{"formula": "dissociation of adsorbed (CH3)2NNH2 into adsorbed CH3N(CH2)NH2 and H on W(110)", "xc": "r2SCAN+rVV10//rev-vdW-DF2", "remark": "not checked against measurements", "reaction energy for separately adsorbed reactants and products [eV]": -1.06}
{"formula": "zinc-blende Al0.67Sc0.33N doped with 12.5% Mg on the cation sublattice and compensated by 4.17% vacancies on the N sublattice", "case": "fully relaxed, single Al26Sc16Mg6N46 SQS", "xc": "r2SCAN+rVV10", "unit-cell volume per cation site [Å³]": 24.25}
{"formula": "amorphous SiO2 with 4.1 OH per nm²", "case": "reaction O-[C4H12NSi]* + Ru(EtCp)(NC4H4) → O-Ru(NC4H4)* + [C4H12NSi]EtCp (Ru(EtCp)(NC4H4) = (ethylcyclopentadienyl)(pyrrolyl)ruthenium) at a full inhibitor layer of bis(dimethylamino)dimethylsilane (bound by SiMe2(NMe2)2 + H* → SiC4H12N* + C2H7N; 2.1 per nm²), less one molecule per cell,, 1.45 nm² cell", "xc": "HSE06-D3(BJ)//r2SCAN+rVV10", "remark": "not checked against measurements; from a constrained structure, not a true saddle; one patch of a glass that a learned potential made; the reference layer relaxed to a lower form; the slab has a lower form", "E_TS − E(separated reactants) [eV]": 4.10, "activation barrier relative to the adsorbed state [eV]": 5.31}
{"formula": "bare monoclinic HfO2(-111)", "case": "surface Hf atom (bonded to 6 O, and to F of the adsorbate; 1.0 Å below the adsorbate-free surface's top heavy atom; one of 2 alike) beside the adsorbed product of the step MoF6 → MoF5* + F*, coverage 0.76 per nm²", "xc": "r2SCAN on r2SCAN+rVV10 geometries", "remark": "the product may have lower forms", "Bader effective charge of hafnium in the ground state [e]": 2.67, "Bader atomic charge q(Hf) in the core-hole final state, hole charge counted [e]": 2.81, "highest minus lowest initial-state Hf 4f7/2 core-level shift (CLS) among like atoms [eV]": 0.06}
{"formula": "bare ruthenium(0001)", "case": "reaction Ru(chd)(CO)3 → Ru(chd)(CO)2* + CO* (Ru(chd)(CO)3 = tricarbonyl(1,3-cyclohexadiene)ruthenium) at a full inhibitor layer of aniline (bound by aniline → C6H6N* + ½ H2; 1.9 per nm²), less one molecule per cell,, in-plane cell area 1.57 nm², pressure of the gas 10 Pa", "xc": "transition-state theory on rev-vdW-DF2//r2SCAN+rVV10", "remark": "not checked against measurements; with estimated vibrations", "Arrhenius activation energy E_a with the adsorbed state as initial state, T = 250 °C [eV]": 0.12, "log10 of the surface reaction rate constant relative to the adsorbed state, k in s⁻¹, T = 250 °C": 12.0, "log10 of the rate constant of the reverse reaction in s⁻¹ at 250 °C": 6.9, "base-10 logarithm of the reactive sticking coefficient, 250 °C": 0.0}
{"formula": "In atom inserted into amorphous Al2O3", "case": "E_F at midgap", "xc": "HSE06 on r2SCAN geometries", "remark": "not checked against measurements; a learned potential made the glass", "q of the most stable charge state [e]": 1}
{"formula": "otherwise H-covered Si0.75Ge0.25(001)-2×1", "case": "reaction Cl* + H* → HCl(g) (recombinative desorption) at neighbouring atoms of two dimers in one row (Si-Cl and Si-H), 2.41 nm² cell", "xc": "HSE06-D3(BJ)//r2SCAN+rVV10", "remark": "not checked against measurements; one random arrangement of the alloy", "ΔE_rxn (separated products) [eV]": 3.18, "ΔE(ads. products), pre-desorption reaction energy [eV]": 3.10, "desorption energy of the gas-phase product [eV]": 0.08}
{"formula": "Ni-doped Cu Σ5 (210)[001] symmetric tilt grain boundary (fcc)", "case": "solute at the Cu site with the most free volume, 1 atom per 0.86 nm²", "xc": "r2SCAN", "remark": "this method missed its lab check", "segregation energy ΔE_seg from a bulk Cu substitutional site (negative if bound) [eV]": 0.19}
{"formula": "a-InGaZnO4 (cooling rate 3 K/ps)", "case": "In atom (bonded to 5 O and 1 H; to 6 O without the defect; 1.92 Å from the defect) at an O vacancy holding two H (charge 0; as two H on metals; the missing O was bonded to 2 In and 1 Zn; nearest metals In at 2.0 Å, In at 2.1 Å, Zn at 2.2 Å, Ga at 2.9 Å and Zn at 3.3 Å)", "xc": "LAK on r2SCAN geometries", "remark": "such values missed their lab check, which had only other elements; a learned potential made the glass", "quadrupole coupling constant C_Q of ¹¹⁵In [MHz]": 227}
{"formula": "amorphous carbon-doped silicon oxide (SiCOH) with a methyl/Si molar ratio of one third (represented by Si30C10O55H30)", "case": "reaction Si-CH3 + H2 → Si-H + CH4 of one molecule with one Si-CH3 bond, a single 1.83 Å bond, picked for its low product energy, between the attacked Si (bound to 3 O, 1 C) and the leaving C (bound to 3 H, 1 Si, angles to the bond 110°, 111°, 112°)", "xc": "r2SCAN on r2SCAN+rVV10 geometries", "remark": "the same calculation in r2SCAN+rVV10 missed its lab check on reaction energies; the glass is a bond-switching model", "overall reaction energy from the separated molecule and glass to the reacted glass and gaseous by-product (negative if exothermic) [eV]": -0.31}
{"formula": "amorphous Ga-Zn oxide (Ga:Zn = 2:1)", "case": "Ga atom (bonded to 4 O at 1.81 to 1.89 Å), defect-free, quenched sample 1", "xc": "LAK on r2SCAN geometries", "remark": "such values missed their lab check; a learned potential made the glass", "nuclear quadrupole coupling constant C_Q of ⁷¹Ga [MHz]": 17.3}
{"formula": "amorphous In-Ga-Zn oxide (In:Ga:Zn = 1:1:4)", "case": "H atom (neighbours Zn at 1.70 Å (which has 3 O), In at 1.91 Å (5 O); nearest O at 2.50 and 2.69 Å) at interstitial H (charge -1; as H on metal; nearest metals Zn at 1.7 Å, In at 1.9 Å, Zn at 2.5 Å, In at 2.9 Å and Zn at 3.2 Å)", "xc": "LAK on r2SCAN geometries", "remark": "such values missed their lab check, which had only other elements; a learned potential made the glass; usually not the lowest form at this charge", "C_Q (e²qQ/h) of ²H [MHz]": 0.075, "quadrupolar asymmetry": 0.07}
{"formula": "the gas-phase dissociative electron attachment e⁻ + PH(NMe2) → P(NMe2) + H⁻", "xc": "r2SCAN-D4//ωB97X-D3(BJ)", "remark": "not checked against measurements", "thermochemical reaction threshold ΔE(0 K) [eV]": 2.50}
{"formula": "MoPt", "sg": "Pmma, no. 51", "xc": "r2SCAN with spin–orbit coupling", "remark": "not checked against measurements", "ballistic conductance per unit area across the (111) plane [×10¹⁵ S/m²]": 0.823, "orientation-averaged ballistic conductance per unit area [×10¹⁵ S/m²]": 0.731}
{"formula": "clean TiN (100) facet", "case": "reaction MoO2Cl2 → MoO2Cl* + Cl* at a full inhibitor layer of 3-hexyne (bound by hexyne → C6H9* + ½ H2; 2.8 per nm²), less one molecule per cell,, in-plane cell area 1.78 nm², pressure of the gas 10 Pa", "xc": "transition-state theory on optB88-vdW//r2SCAN+rVV10", "remark": "not checked against measurements; its electronic state is in doubt; with estimated vibrations", "Arrhenius activation energy E_a with the adsorbed state as initial state, T = 400 °C [eV]": 0.69, "log10 of the surface reaction rate constant relative to the adsorbed state, k in s⁻¹, T = 400 °C": 8.0, "log10 of the forward rate per site in s⁻¹ at 400 °C, ignoring the reverse reaction": 4.2}
{"formula": "CH2CC* + O* → CHCC* + OH* step on the (110) surface of Mo", "xc": "optB88-vdW//rev-vdW-DF2", "remark": "the same calculation in rev-vdW-DF2 missed its lab check", "activation energy E_a (reference: reactants adsorbed separately) [eV]": 1.50}
{"formula": "atomic H on the Co/Si-terminated CoSi(100) surface", "case": "the most weakly bound atom of an adsorbed layer of 10.3 H atoms/nm² (8 per cell), with the others left on the surface, most stable site", "xc": "rev-vdW-DF2", "remark": "metastable, as a structure with two adatoms bonded lies lower", "vibrational wavenumber of H in the frozen host (lowest of its three modes) [1/cm]": 299, "intermediate frequency among the three frozen-host vibrational modes of the hydrogen atom [1/cm]": 527, "H vib. freq. (fixed host, max. of 3 modes) [1/cm]": 1958}
{"formula": "a shorted capacitor of polar (Pca21) Hf0.5Zr0.5O2 (001) between O-ended RuO2(100) electrodes", "case": "8 cation planes thick, ordered alloy, rutile RuO2 strained to fit the film, abrupt single-domain model, polarization counted from cubic fluorite, at the interface that the polarization points away from", "xc": "r2SCAN+rVV10", "remark": "not checked against measurements; the film became distorted at an interface; the film reconstructed here", "height of the first electrode layer above the film's outermost cations [Å]": 1.69, "buckling Δz of the first electrode plane [Å]": 0.37, "Bader charge summed over the near half of the electrode, per interface area [e/nm²]": -0.86, "mean O Bader charge (outermost O sites of the film) [e]": -1.06, "maximum height of the film's O atoms above its outermost cation plane [Å]": 1.50}
{"formula": "an interstitial O2 molecule in amorphous In-Zn oxide (In:Zn = 1:2)", "case": "at a site beside a void where it rests at charge 0 as a triplet O2 molecule, with O bonded to no metal, and O bonded to Zn at 2.34 Å, Zn at 2.44 Å", "xc": "DD-PBE0", "remark": "a learned potential made the glass; not checked against measurements, and a related check on crystals missed; one site in one model", "(2−/1−) CTL below the CBM [eV]": 0.55}
{"formula": "an isolated pair of neutral P atoms", "case": "lowest electronic state found, relative to the separate atoms", "xc": "scalar-relativistic CCSD(T)", "remark": "not checked against measurements", "E_int at R = 0.9 Å [eV]": 91.89, "E_int at R = 1 Å [eV]": 61.75, "E_int at R = 1.1 Å [eV]": 39.94, "E_int at R = 1.2 Å [eV]": 24.00, "E_int at R = 1.3 Å [eV]": 12.84, "E_int at R = 1.4 Å [eV]": 5.399}
{"formula": "SrPd2Bi2", "sg": "P4/nmm", "case": "r2SCAN structure", "xc": "PBEsol + Boltzmann transport with a constant mean free path", "remark": "not checked against measurements; without dispersion, so weakly bound layers or chains may lie too far apart", "three-axis-averaged transverse orbital Δρ/ρ(0) at Bℓ = 100 T nm (ℓ the mean free path) [%]": 3.4, "three-axis-averaged transverse orbital Δρ/ρ(0) at Bℓ = 1000 T nm (ℓ the mean free path) [%]": 67, "longitudinal orbital MR (three-axis average, field × mean free path = 100 T nm) [%]": 1.3, "longitudinal orbital MR (three-axis average, field × mean free path = 1000 T nm) [%]": 16}
{"formula": "the gas-phase ion-pair formation e⁻ + WF2Cl → WF2⁺ + Cl⁻ + e⁻", "xc": "PBE0-D3(BJ)//ωB97X-D3(BJ)", "remark": "not checked against measurements", "thermochemical reaction threshold ΔE(0 K) [eV]": 9.06}
{"formula": "wurtzite GaN", "sg": "P63mc", "case": "B on N's site, charge +4, B relaxed off the site, like an interstitial beside a vacancy, no free-carrier scattering, 1e20 defects/cm³, averaged over directions", "xc": "r2SCAN + T-matrix and Boltzmann transport", "remark": "this method missed its lab check on dopants that give free carriers; the defect's scattering is probably a little low; rough, as a distortion around the defect is nearly unstable", "κ_L (300 K, defect IFC perturbation only) [W/(m·K)]": 52.1}
{"formula": "gas-phase dissociative electron attachment e⁻ + AsH2(tBu) → AsH(tBu) + H⁻", "xc": "B2GP-PLYP-D3(BJ)//ωB97X-D3(BJ)", "remark": "not checked against measurements", "thermochemical reaction threshold ΔE(0 K) [eV]": 2.52}
{"formula": "rutile GeO2", "sg": "P42/mnm", "case": "interstitial Ta", "xc": "r2SCAN", "shortest Ta–O bond length, q = +5 [Å]": 1.82, "shortest Ta–O bond length, q = +3 [Å]": 1.87, "shortest Ta–O bond length, q = +1 [Å]": 1.89}
{"formula": "gas-phase dissociative electron attachment e⁻ + Zr(OtBu)4 → Zr(OtBu)3⁻ + OtBu", "xc": "r2SCAN-D4//ωB97X-D3(BJ)", "remark": "not checked against measurements", "thermochemical reaction threshold ΔE(0 K) [eV]": 4.56}
{"formula": "an extra Sr atom in organosilicate glass (SiCOH) with CH2 as a quarter of its bridges", "case": "charge +2, mean over cells", "xc": "r2SCAN+rVV10 on r2SCAN geometries", "remark": "not checked against measurements; the glass is a bond-switching model", "overall barrier to travel 10 Å from the most stable position [eV]": 1.50}
{"formula": "amorphous HfAl2O5", "case": "reaction Hf-O + H2O → Hf-OH + H-O of one molecule with one Hf-O bond, at one 2 Å bond picked as typical, with the attacked Hf bonded to 7 O, and the leaving O to 1 Al and 2 Hf at angles of 103° and 121° to the bond", "xc": "transition-state theory on r2SCAN+rVV10", "remark": "not checked against measurements; a learned potential made the glass; other bonds change too; the attacked bond doesn't fully break; no tunnelling or back reaction", "log10 of the frequency factor in s⁻¹ at 25 °C, zero-point term included": 13.1, "log10 of the frequency factor in s⁻¹ at 400 °C, zero-point term included": 13.2, "log10 of the frequency factor in s⁻¹ at 900 °C, zero-point term included": 13.4}
{"formula": "CH3⁻ formation by electron attachment to gas-phase CH3Br with loss of a neutral bromine atom", "xc": "PBE0-D3(BJ)//ωB97X-D3(BJ)", "remark": "not checked against measurements", "thermochemical reaction threshold ΔE(0 K) [eV]": 3.02}
{"formula": "P21/c HfO2 co-doped with 6.25% Al and 3.12% Ce on the cation sublattice, charge-compensated by vacancies on 1.56% of O sites", "case": "fully relaxed, single Hf29Al2CeO63 SQS", "xc": "LDA", "remark": "not checked against measurements", "mean optical dielectric constant": 4.99}
{"formula": "N-Si2 dangling bond near the polar GaN/Si3N4 interfaces", "case": "2.4 Å into the amorphous Si3N4 from interface 2, the N face, (000-1), of GaN against Si3N4, total charge 0, reaction: N-H + H′2 → N-H′ + HH′", "xc": "HISS", "remark": "one path at one site in one model; an end point may not be fully relaxed; not checked against measurements", "energy of the reaction end point, taking the isolated charge-neutral passivated site plus H2(g) as zero [eV]": 0.34}
{"formula": "[Al(H2O)6]³⁺(aq) + C6H8N3O2⁻(aq) ⇌ [Al(C6H8N3O2)(H2O)3]²⁺(aq) + 3 H2O", "case": "ligand, in any protonation state: L-histidinate", "xc": "ωB97M-V/SMD//B3LYP-D4 with no outer waters", "remark": "this method missed its lab check; the method's mean absolute error on like measurements is 8.1 log units", "log stability constant (log₁₀ K) at 25 °C": 26.2, "standard-state reaction Gibbs free energy (25 °C) [kJ/mol]": -149.6}